First-principles data

According to DFT-PBEsol, a (001) thin film of SnAuCu (thickness of about 13 Å, with substitution of the outermost Sn by Sb) has a workfunction of 4.73 eV.
At the r2SCAN+SOC level, the ZnSiSb2 (11-20) surface (R3m) (10.7 Å thin film) shows a workfunction of 4.63 eV.